With r2SCAN+SOC, we obtain for orthorhombic Pt3Sc2Si2 in Pbam (remark: The undoped crystal's own electrons and holes change the coefficient by 10 μV/K or more up to 10²¹ per cm³ at 300 K, up to 10²¹ at 600 K and up to 10²¹ at 900 K, and the second set's often at heavier doping and lower temperature too. Those values hang on the overlap, and on giving electrons and holes the same relaxation time. HSE06 gives these bands no gap) an intrinsic Seebeck coefficient at 300 K with DOS scattering of 17 uV/K, an intrinsic Seebeck coefficient at 600 K with DOS scattering of 21 uV/K and an intrinsic Seebeck coefficient at 900 K with DOS scattering of 18 uV/K.
With r2SCAN+rVV10, we obtain for monoclinic AgBi4S7 in Cm a formation energy of -0.35 eV per atom.
With DFT (r2SCAN), we obtain for rhombohedral BaZr(BO3)2 (barium zirconium borate) in R-3c a root-mean-square displacement of oxygen along the c axis at 298 K of 0.127 Å and an O RMS displacement ⊥ c at 298 K of 0.105 Å.
Calculations on monoclinic ZrCl4 (zirconium tetrachloride) in P2/c (absolute temperature 300 K) with r2SCAN+rVV10 yield a force from third-order IFCs as % of that from second-order IFCs at classical thermal displacements of 20, a Γ_4ph as a percentage of Γ_total for heat-carrying phonons of 20 and a coherences' conductivity κC as a percentage of total lattice thermal conductivity of 17.
With HSE06+SOC, we obtain for holes in Ag2HgGeSeS3 in Cm a Seebeck coefficient (1e+18 cm⁻³ doping, 600 K) of 700 uV/K, a Seebeck coefficient (1e+19 cm⁻³ doping, 600 K) of 502 uV/K, a Seebeck coefficient (1e+20 cm⁻³ doping, 600 K) of 309 uV/K and a Seebeck coefficient (1e+21 cm⁻³ doping, 600 K) of 134 uV/K.
With r2SCAN+U, we obtain for Ba2Fe2Ti4O13 in C2/m (at 600 K) a force from third-order IFCs as % of that from second-order IFCs at classical thermal displacements of 20, a Γ_4ph as a percentage of Γ_total for heat-carrying phonons of 11 and a coherences' conductivity κC as a percentage of total lattice thermal conductivity of 38.
With r2SCAN+rVV10, we obtain for Cs2UO2Cl4 in C2/m a vibrational contribution to the free energy at 50 K of 32 meV/atom, a vibrational contribution to the free energy at 100 K of 25 meV/atom, a vibrational contribution to the free energy at 200 K of -1 meV/atom, a vibrational contribution to the free energy at 298 K of -38 meV/atom, a vibrational contribution to the free energy at 600 K of -192 meV/atom and a vibrational contribution to the free energy at 1000 K of -455 meV/atom.
Calculations on orthorhombic Sc2Se2Te in Immm (absolute temperature 300 K) with r2SCAN+rVV10 yield a force from third-order IFCs as % of that from second-order IFCs at classical thermal displacements of 19, a Γ_4ph as a percentage of Γ_total for heat-carrying phonons of 14 and a coherences' conductivity κC as a percentage of total lattice thermal conductivity of 2.